When SnCuAg2 (No. 156) (at 10 GPa) is calculated with DFT (PBE), the ΔV/V0 is -9.687 %.
We ran rVV10 on AlB2N3 (R32) (at 1 GPa) and found that its ΔV/V0 is -3.041 %.